First-principles data

crystal, space group, method, remark, result
Hf3Ta5V4 intermetallic, I4mm, DFT-PBEsol, -, D(E) averaged from about 0.4 eV below to about 0.4 eV above EF 1.311 states/eV per atom; isotropic shear modulus μ (Hill approximation) 48.93 GPa; Hill Young's modulus EH 133.5 GPa; highest Γ-point phonon frequency of the simulation cell 264.1 1/cm; Ta2V–Hf2V mixing energy (P4/nmm endmembers as reference) 42.09 meV per atom; νH 0.364
HfZrV10 intermetallic, C2/m, optB88-vdW, -, D(E) averaged from about 0.4 eV below to about 0.4 eV above EF 1.644 states/eV per atom
CsCl-type ZrRu, -, HSEsol, -, D(E) averaged from about 0.4 eV below to about 0.4 eV above EF 0.206 states/eV per atom; highest Γ-point phonon frequency of the simulation cell 239.2 1/cm
Zr2BiAsSe2, Cm, DFT-PBEsol, -, D(E) averaged from about 0.4 eV below to about 0.4 eV above EF 0.215 states/eV per atom; highest Γ-point phonon frequency of the simulation cell 243.5 1/cm; ZrAsSe–ZrBiSe mixing energy (Immm endmembers as reference) -14.82 meV per atom
Al6Ir2CoNb2Ti, Cmmm, DFT-PBEsol, -, D(E) averaged from about 0.4 eV below to about 0.4 eV above EF 0.394 states/eV per atom; isotropic shear modulus μ (Hill approximation) 96.89 GPa; Hill Young's modulus EH 245.2 GPa; highest Γ-point phonon frequency of the simulation cell 393.4 1/cm; Ti3CoIr2Al6–Nb3CoIr2Al6 mixing energy (Cmmm endmembers as reference) -12.81 meV per atom; νH 0.265
WMoPtAl9 intermetallic, P312, DFT (LDA), -, D(E) averaged from about 0.4 eV below to about 0.4 eV above EF 0.383 states/eV per atom
Al2Ga4N3As3, P-4m2, LAK, -, D(E) averaged from about 0.4 eV below to about 0.4 eV above EF 0.101 states/eV per atom
Mg2Sr intermetallic, I4_1/amd, PBEsol+U, -, D(E) averaged from about 0.4 eV below to about 0.4 eV above EF 0.755 states/eV per atom
AlB2-type titanium diboride, -, PBEsol+SOC, -, D(E) averaged from about 0.4 eV below to about 0.4 eV above EF 0.144 states/eV per atom
Ir2AgAuSn8 intermetallic, I4/mmm, DFT-PBEsol, -, D(E) averaged from about 0.4 eV below to about 0.4 eV above EF 0.431 states/eV per atom; highest Γ-point phonon frequency of the simulation cell 169.7 1/cm; IrAuSn4–IrAgSn4 mixing energy (P4/mmm endmembers as reference) 0.507 meV per atom
yttrium titanium silicide (YTiSi), P4/nmm, r2SCAN+SOC, -, D(E) averaged from about 0.4 eV below to about 0.4 eV above EF 0.947 states/eV per atom
Pd10ZnAg intermetallic, C2/m, DFT-PBEsol, -, D(E) averaged from about 0.4 eV below to about 0.4 eV above EF 1.253 states/eV per atom; isotropic shear modulus μ (Hill approximation) 54.20 GPa; Hill Young's modulus EH 148.4 GPa; νH 0.369; polycrystalline longitudinal sound velocity 4.724 km s⁻¹; transverse sound velocity vt of the polycrystalline aggregate 2.149 km s⁻¹
calcium magnesium germanide (CaMg3Ge8), R-3m, DFT-HSE06, -, D(E) averaged from about 0.4 eV below to about 0.4 eV above EF 0.172 states/eV per atom
niobium zirconium titanium nitride (NbZr4TiN6), P4mm, r2SCAN+D3(BJ)-ATM, -, D(E) averaged from about 0.4 eV below to about 0.4 eV above EF 0.363 states/eV per atom
YScSeS, Cm, DFT-r2SCAN, -, D(E) averaged from about 0.4 eV below to about 0.4 eV above EF 0.305 states/eV per atom; highest Γ-point phonon frequency of the simulation cell 344.7 1/cm; Sc2SeS–Y2SeS mixing energy (R3m endmembers as reference) 17.42 meV per atom
CrCoSe2, P-31m, DFT-PBEsol, doubtful, D(E) averaged from about 0.4 eV below to about 0.4 eV above EF 0.695 states/eV per atom; spin polarisation near the Fermi level 28.09 %; isotropic shear modulus μ (Hill approximation) 37.38 GPa; Hill Young's modulus EH 99.33 GPa; C11 139.1 GPa; C12 75.90 GPa
C15 Pt2Nd, -, DFT-HSE06, -, D(E) averaged from about 0.4 eV below to about 0.4 eV above EF 1.200 states/eV per atom; spin polarisation near the Fermi level 59.75 %; maximum local spin moment 3.612 Bohr magnetons
Sn3GeC2, I-4m2, DFT-HSE06, -, D(E) averaged from about 0.4 eV below to about 0.4 eV above EF 0.062 states/eV per atom
CoSnPb, Ima2, DFT-PBEsol, -, D(E) averaged from about 0.4 eV below to about 0.4 eV above EF 0.715 states/eV per atom; isotropic shear modulus μ (Hill approximation) 47.21 GPa; Hill Young's modulus EH 122.7 GPa; highest Γ-point phonon frequency of the simulation cell 195.2 1/cm; νH 0.299; polycrystalline longitudinal sound velocity 3.828 km s⁻¹
lanthanum tin phosphide (La3SnP4), Pm-3m, DFT-PBEsol, doubtful, D(E) averaged from about 0.4 eV below to about 0.4 eV above EF 0.366 states/eV per atom
HfZr5Rh4Cu2 intermetallic, I4mm, DFT (LDA), -, D(E) averaged from about 0.4 eV below to about 0.4 eV above EF 0.865 states/eV per atom
Cr2MoFe, R-3m, DFT-PBEsol, -, D(E) averaged from about 0.4 eV below to about 0.4 eV above EF 1.208 states/eV per atom; isotropic shear modulus μ (Hill approximation) 113.7 GPa; Hill Young's modulus EH 296.5 GPa; C11 412.0 GPa; C12 178.7 GPa; C13 166.1 GPa
Pd2CuSn, Fmmm, optB88-vdW, -, D(E) averaged from about 0.4 eV below to about 0.4 eV above EF 0.406 states/eV per atom
zirconium aluminum gallium nitride (Zr6AlGa2N3), C2/m, r2SCAN+rVV10, -, D(E) averaged from about 0.4 eV below to about 0.4 eV above EF 0.349 states/eV per atom